Simulation summary

Formula & Space group & Functional & Remark & Average DOS within approximately ±0.2 eV of the Fermi level [states/eV per atom] \\
\hline
Ru$_{3}$IrNi$_{2}$ & #156 & DFT (r2SCAN) & doubtful: the cells may be in different spin or electronic states, so their differences needn't come from the stated change & 1.176 \\
HfTiSi$_{2}$ & #31 & rMS-RPBEl & - & 0.257 \\